Computed values

| Formula | Symmetry | Theory | Result |
|---|---|---|---|
| LiClO4 | Pnma | r2SCAN shifted to the HSE06 gap | long-wavelength refractive index 1.59; electronic dielectric constant 2.52; 589 nm refractive index 1.60; optical birefringence (λ → ∞) 0.011; birefringence at 589 nm 0.012; Abbe number 78 |
| MnGa2S4 | Pm | r2SCAN shifted to the HSE06 gap | long-wavelength refractive index 2.34; electronic dielectric constant 5.46; 589 nm refractive index 2.46; optical birefringence (λ → ∞) 0.040; birefringence at 589 nm 0.035; direct optical absorption onset E_onset at 1 μm⁻¹ 3.12 eV |
| Ba3CaO4 | Amm2 | r2SCAN shifted to the HSE06 gap | long-wavelength refractive index 1.90; electronic dielectric constant 3.60; 589 nm refractive index 1.94; optical birefringence (λ → ∞) 0.009; birefringence at 589 nm 0.010; Abbe number 30 |
| Ca2LaCu2GaO7 | Ima2 | r2SCAN shifted to the HSE06 gap | long-wavelength refractive index 2.16; electronic dielectric constant 4.65; 589 nm refractive index 2.30; optical birefringence (λ → ∞) 0.328; birefringence at 589 nm 0.461; Abbe number 8.2 |